First-principles data

formula, symmetry, case, theory, result
Co3FeSc4, Fmmm, -, PBEsol+DMFT, largest long-lived d-shell local moment in the paramagnetic state 0.377 μ_B; largest instantaneous d-shell magnetic moment 1.685 μ_B; mass enhancement m*/m 1.385
GaCo2Ge, Fm-3m, "neutral vacancy on the germanium sublattice, supercell size: 32 atoms", PBEsol+DMFT, largest long-lived d-shell local moment in the paramagnetic state 0.310 μ_B; largest instantaneous d-shell magnetic moment 1.386 μ_B
AlB2-type VB2, P6/mmm, "Cl substituting for B, 1 in 16", PBEsol+DMFT, largest long-lived d-shell local moment in the paramagnetic state 0.231 μ_B; largest instantaneous d-shell magnetic moment 1.834 μ_B
Ni5Pt3Fe4, Amm2, "neutral vacancy on the platinum sublattice (next to 6 Fe and 6 Ni), supercell size: 24 atoms", PBEsol+DMFT, largest long-lived d-shell local moment in the paramagnetic state 2.667 μ_B; largest instantaneous d-shell magnetic moment 2.859 μ_B
Sc2Co3Ga, P63/mmc, "(10-10) surface, 4.3 Å film", PBEsol+DMFT, largest long-lived d-shell local moment in the paramagnetic state 1.277 μ_B; largest instantaneous d-shell magnetic moment 1.694 μ_B; mass enhancement m*/m 2.586
AlTi4N3 MAX phase, -, -, PBEsol+DMFT, largest long-lived d-shell local moment in the paramagnetic state 0.081 μ_B; largest instantaneous d-shell magnetic moment 1.537 μ_B
Co3FeSc2, R-3m, "substitutional hafnium impurity at the scandium site, 1 out of 8", PBEsol+DMFT, largest long-lived d-shell local moment in the paramagnetic state 1.450 μ_B; largest instantaneous d-shell magnetic moment 2.176 μ_B
Ti9In3O2, P-3m1, -, PBEsol+DMFT, largest long-lived d-shell local moment in the paramagnetic state 0.348 μ_B; largest instantaneous d-shell magnetic moment 1.671 μ_B
Fe15Co, Pm-3m, "neutral He interstitial, 32-atom cell", PBEsol+DMFT, largest long-lived d-shell local moment in the paramagnetic state 2.093 μ_B; largest instantaneous d-shell magnetic moment 2.501 μ_B
Rb2KMnF6, I4/m, "neutral F vacancy (4-fold site), 30-atom cell", PBEsol+DMFT, largest long-lived d-shell local moment in the paramagnetic state 4.889 μ_B; largest instantaneous d-shell magnetic moment 4.900 μ_B
Mo2V5Nb, I4/mmm, "neutral vacancy on the vanadium sublattice (next to 8 V), supercell size: 32 atoms", PBEsol+DMFT, largest long-lived d-shell local moment in the paramagnetic state 0.589 μ_B; largest instantaneous d-shell magnetic moment 1.994 μ_B
L12 Fe3Ga, Pm-3m, "W substituting for Ga, 1 in 8", PBEsol+DMFT, largest long-lived d-shell local moment in the paramagnetic state 1.788 μ_B; largest instantaneous d-shell magnetic moment 2.322 μ_B
Fe2BaH6, P6/mmm, "(10-11) face, 12.3 Å thick", PBEsol+DMFT, largest long-lived d-shell local moment in the paramagnetic state 2.565 μ_B; largest instantaneous d-shell magnetic moment 2.744 μ_B
RuWO5, Pmma, "neutral O vacancy (next to 2 O, 1 Ru and 2 W), 28-atom cell", PBEsol+DMFT, largest long-lived d-shell local moment in the paramagnetic state 1.127 μ_B; largest instantaneous d-shell magnetic moment 1.897 μ_B
TiPt2, -, "(010) film, about 8 Å thick, with Ni for the outermost Pt", PBEsol+DMFT, largest long-lived d-shell local moment in the paramagnetic state 0.435 μ_B; largest instantaneous d-shell magnetic moment 1.651 μ_B; mass enhancement m*/m 1.458
Nb3Mo3CoAl, R3, "neutral Co vacancy, 32-atom cell", PBEsol+DMFT, largest long-lived d-shell local moment in the paramagnetic state 0.509 μ_B; largest instantaneous d-shell magnetic moment 1.781 μ_B